DFT results

OFR2 gives Mg3Y3AgZn2 (space group P-62m) a density of states within about 0.2 eV of the Fermi level of 0.834 states/eV per atom.
HISS predicts that the (110) SrMg4 surface (space group I4/m) (5.1 Å thick) has a density of states within about 0.2 eV of the Fermi level of 0.497 states/eV per atom.
HSEsol gives the (10-11) surface of Sc2Ag2C (space group R-3m) (11.2 Å film) a density of states within about 0.2 eV of the Fermi level of 0.368 states/eV per atom.
vdW-DF-C09 predicts that the (100) surface of Y2RuF2 (space group I4/mmm) (5.2 Å film) has a density of states within about 0.2 eV of the Fermi level of 0.842 states/eV per atom.
vdW-DF3-opt1 predicts that the (100) ScRuPtSn surface (space group I-4m2) (8.6 Å thick) has a density of states within about 0.2 eV of the Fermi level of 0.482 states/eV per atom.
vdW-DF3-opt2 predicts that the (001) Ta5NbMo6 surface (space group Immm) (20.3 Å thick) has a density of states within about 0.2 eV of the Fermi level of 0.747 states/eV per atom.
DFT-LDA predicts that the (001) Hf2RuAu6 surface (space group C2/m) (12.4 Å thick) has a density of states within about 0.2 eV of the Fermi level of 0.377 states/eV per atom.
r2SCAN+SOC gives the (11-20) Sr2IrZn surface (space group R3m) (15.1 Å thick) a density of states within about 0.2 eV of the Fermi level of 0.654 states/eV per atom.
DFT (PBEsol) predicts that Sc3C (space group R-3m) has a density of states within about 0.2 eV of the Fermi level of 1.282 states/eV per atom, a mean Fermi velocity of 1.543 10⁵ m/s, a shear modulus (Hill average) of 25.40 GPa, a Young's modulus (Hill average) of 68.20 GPa, an elastic constant C11 of 152.1 GPa and an elastic constant C12 of 56.03 GPa.
r2SCAN meta-GGA predicts that Rh4PtGa5 (space group P4/mmm) has a density of states within about 0.2 eV of the Fermi level of 0.329 states/eV per atom.
LDA (VWN) gives L12 TiAl3 (space group Pm-3m) a density of states within about 0.2 eV of the Fermi level of 0.605 states/eV per atom and a mean Fermi velocity of 5.020 10⁵ m/s.
r2SCAN meta-GGA gives the (110) ScPtAgIn surface (space group F-43m) (9.3 Å thick) (remark: doubtful) a density of states within about 0.2 eV of the Fermi level of 0.503 states/eV per atom.
r2SCAN meta-GGA predicts that the (100) BaPtNiAl5 surface (space group Imm2) (8.2 Å thick) has a density of states within about 0.2 eV of the Fermi level of 0.565 states/eV per atom.
mBEEF predicts that the (010) Mg2Au3Ag3 surface (space group Immm) (9.6 Å thick) (remark: doubtful) has a density of states within about 0.2 eV of the Fermi level of 0.297 states/eV per atom.
WC predicts that the (100) Sc3NiC4 surface (space group Immm) (8.5 Å thick) has a density of states within about 0.2 eV of the Fermi level of 0.505 states/eV per atom.
SCAN+rVV10 predicts that the (010) Mg2Ir3Zn3 surface (space group Amm2) (5.9 Å thick) has a density of states within about 0.2 eV of the Fermi level of 0.810 states/eV per atom.